Simulation summary

Task: estimate the HSE06 result for trigonal Ca2TeF2 in P-3m1, trigonal.
Answer: theoretical minimum direct band gap 2.40 eV and theoretical energy gap including spin-orbit interaction 2.09 eV

Q: What does derived from displacements and Berry phases for the dielectric response (r²SCAN) give for RbGdHf2O6 in Cmc21?
A: The mean polar phonon frequency is 227 1/cm.

Task: estimate the r²SCAN+rVV10 result for triclinic Hf7SiO16 in P1, triclinic.
Answer: bulk modulus B0 190 GPa

Q: What does r²SCAN+rVV10 give for a (116) slab of chalcopyrite MgSiAs2 in I-42d, tetragonal?
A: The surface formation energy is 1.0 J/m^2.